{"compound": "Cl-covered Pd(100) at a coverage of 3.3 Cl atoms/nm², starting from the clean surface", "system": "1.21 nm² supercell", "method": "rev-vdW-DF2//r2SCAN+rVV10", "remark": "its electronic state is in doubt; r2SCAN+rVV10 missed its lab check on level shifts; r2SCAN+rVV10's magnetism here may be an artefact", "work function [eV]": 5.42, "work function change relative to the unmodified surface [eV]": 0.03}
{"compound": "orthorhombic TiSi (titanium monosilicide)", "space_group": "No. 62", "system": "unsupported (001) film with a thickness of 1.75 nm, made, 28-atomic-layer slab, Si/Ti termination on both sides, each cut 1.13 Å above the adjacent Si/Ti layer", "method": "RPBE on rescaled r2SCAN geometries", "remark": "this method missed its lab check on elements' work functions", "work function [eV]": 3.78}
{"compound": "trigonal Ni2Al3", "space_group": "No. 164", "system": "unsupported (10-10) film with a thickness of 0.42 nm, made, 4 atomic layers, symmetric Al termination", "method": "PBEsol on rescaled r2SCAN geometries", "remark": "this method missed its lab check on elements' work functions", "work function [eV]": 4.16}
{"compound": "N-covered CoSi2(111), Si-Co-Si trilayer terminated (8.2 N per nm², starting from the bare surface)", "system": "1.10 nm² supercell", "method": "RPBE//r2SCAN+rVV10", "remark": "a rebuilt layer, which a real surface needn't reach", "work function [eV]": 4.46, "work function change relative to the unmodified surface [eV]": -0.59}
{"compound": "Os2Al3", "space_group": "I4/mmm", "system": "free-standing 0.36 nm thick (101) film, 6 atomic layers, both faces Al-terminated and cut 0.59 Å above the next Al layer", "method": "RPBE on rescaled r2SCAN geometries", "remark": "this method missed its lab check on elements' work functions", "work function [eV]": 3.55}
{"compound": "tetragonal CuAl2 (copper dialuminide)", "space_group": "No. 140", "system": "unsupported (110) film with a thickness of 3.11 nm, made, 29-atomic-layer slab with two Al-terminated surfaces, each cleaved 1.35 Å above the underlying Al layer, top side carrying an ordered O adlayer of 4.9 × 10¹⁴ atoms/cm²", "method": "PBEsol on rescaled r2SCAN geometries", "remark": "this method missed its lab check on elements' work functions", "electron work function W, mean of the top and bottom sides [eV]": 4.37}
{"compound": "atomic B adlayer on Ir(100)", "system": "supercell area of 1.19 nm²", "method": "rev-vdW-DF2", "Φ at 0.8 adsorbates per nm² [eV]": 5.84, "average Bader charge per adsorbate at a coverage of 0.8 nm⁻² [e]": 0.20, "Φ at 2.5 adsorbates per nm² [eV]": 5.90, "average Bader charge per adsorbate at a coverage of 2.5 nm⁻² [e]": 0.20, "Φ at 5.0 adsorbates per nm² [eV]": 5.85, "average Bader charge per adsorbate at a coverage of 5.0 nm⁻² [e]": 0.20}
{"compound": "tetragonal TaAs (tantalum arsenide)", "space_group": "No. 109", "system": "unsupported (001) film with a thickness of 1.17 nm, made, thickness: 8 atomic layers, termination: asymmetric (Ta on top), adsorbate: N (ordered, top side only), coverage: 8.4 atoms/nm²", "method": "PBEsol on rescaled r2SCAN geometries", "remark": "this method missed its lab check on elements' work functions", "electron work function W, mean of the top and bottom sides [eV]": 5.94}
{"compound": "trigonal Cu2Al3", "space_group": "No. 164", "system": "unsupported nanowire of diameter 0.61 nm with its axis along [0001], made, 10-atom Al6Cu4 repeat unit", "method": "RPBE on rescaled r2SCAN geometries", "remark": "this method missed its lab check on elements' work functions; partly reconstructed from the ideal cut; counted from a Fermi level inside its gap", "work function [eV]": 4.14}
{"compound": "Cl-covered Rh(111) at a coverage of 8.0 Cl atoms/nm², starting from the clean surface", "system": "0.75 nm² supercell", "method": "r2SCAN+rVV10", "remark": "r2SCAN+rVV10's magnetism here may be an artefact; this method missed its lab check on level shifts", "work function [eV]": 5.93, "work function change relative to the unmodified surface [eV]": 0.69}
{"compound": "tetragonal Al3Zr (zirconium trialuminide)", "space_group": "No. 139", "system": "unsupported (110) film with a thickness of 0.71 nm, made, D0_23, 5 layers, both faces aluminum-terminated", "method": "PBEsol on rescaled r2SCAN geometries", "remark": "this method missed its lab check on elements' work functions", "work function [eV]": 4.12}
{"compound": "cubic ScAl", "space_group": "No. 221", "system": "unsupported (110) film with a thickness of 0.72 nm, made, 3-layer slab", "method": "PBEsol on rescaled r2SCAN geometries", "remark": "this method missed its lab check on elements' work functions", "work function [eV]": 4.00}
{"compound": "hexagonal TaSi2 (tantalum disilicide)", "space_group": "No. 180", "system": "unsupported nanowire of diameter 0.47 nm with its axis along [0001], made, 8-atom Ta3Si5 repeat unit", "method": "PBEsol on rescaled r2SCAN geometries", "remark": "this method missed its lab check on elements' work functions", "work function [eV]": 4.48}
{"compound": "N-covered Nb(110) at a coverage of 4.3 N atoms/nm², starting from the clean surface", "system": "0.92 nm² supercell", "method": "rev-vdW-DF2//r2SCAN+rVV10", "remark": "r2SCAN+rVV10 missed its lab check on level shifts", "work function [eV]": 4.45, "work function change relative to the unmodified surface [eV]": -0.27}
{"compound": "cubic OsSi (osmium monosilicide)", "space_group": "No. 221", "system": "unsupported (110) film with a thickness of 0.83 nm, made, 4-layer slab", "method": "PBEsol on rescaled r2SCAN geometries", "remark": "this method missed its lab check on elements' work functions", "work function [eV]": 5.11}
{"compound": "orthorhombic TiSi2 (titanium disilicide)", "space_group": "No. 70", "system": "unsupported (111) film with a thickness of 1.24 nm, made, a the shortest and c the longest lattice parameter, 20-atomic-layer film, Si-terminated top and bottom by a cut 0.28 Å above the next Si layer, H coverage of 4.4 atoms/nm² as an ordered layer on the top face", "method": "PBEsol on rescaled r2SCAN geometries", "remark": "this method missed its lab check on elements' work functions", "electron work function W, mean of the top and bottom sides [eV]": 4.77}